First-principles data

CoLuSn (space group #62) was studied in r2SCAN+rVV10, where its rigidity modulus equals 54 GPa and its Young's modulus equals 133 GPa.